| Compound | Symmetry | System | Theory | Enthalpy relative to the P31c structure [meV/atom] |
|---|---|---|---|---|
| gamma-Si3N4 | Fd-3m | at 1.5 GPa | GFN1-xTB (tight binding) | 8.340 |